First-principles data

* HfSi2S6 in P-31m: PET-MAD-S 1.6+D3(BJ) (machine-learned potential) GH 20.18 GPa, aggregate Young's modulus Y (VRH) 50.42 GPa, highest phonon frequency at q = 0 for the cell used in the calculation 483.1 1/cm, formation energy referenced to the P-3m1 phases of SiS2 and HfS2 87.30 meV/atom, Poisson's ratio νH in the Hill approximation 0.249
* Mn2Pb in P63/mmc: MACE-MPA-0 (machine-learned potential) E_f 0.5 eV atom⁻¹
* LaPtPdIn in R3m: DFT-r2SCAN a-axis lattice constant 4.644 Å, c-axis length 14.35 Å, ρ_calc 10.32 g cm⁻³, average nearest-neighbor distance 2.828 Å
* Ca4Sn6AlZn in P1: SOGGA (remark: doubtful: it includes the strain energy of another functional's geometry) E_f -0.5 eV atom⁻¹
* TiTaNbAl9 in Fmm2: DFT-r2SCAN atomic volume 16 A^3/atom
* SrCaZn in P4/nmm: DFT-r2SCAN a-axis lattice constant 4.960 Å, c-axis length 8.488 Å, ρ_calc 3.071 g cm⁻³, average nearest-neighbor distance 3.246 Å
* Li2MgI4 in C2/m: DFT-HSE06 theoretical energy gap 4.3 eV
* Ta2Zr2CN in P3m1: r2SCAN+SOC D(E) averaged from about 0.2 eV below to about 0.2 eV above EF 0.546 states/eV per atom
* ZnCu7 in Fm-3m: WC D(E) averaged from about 0.2 eV below to about 0.2 eV above EF 0.312 states/eV per atom
* PdRh2Pt in I-4m2: HSEsol theoretical energy gap 0.0 eV
* Ag3BiS4 in I-42m: r2SCAN+D4+SOC D(E) averaged from about 0.2 eV below to about 0.2 eV above EF 0.402 states/eV per atom
* ordered Cs2Mo0.5W0.5O2S2 in C2: LAK (remark: doubtful: it includes the strain energy of another functional's geometry) E_f -1.9 eV atom⁻¹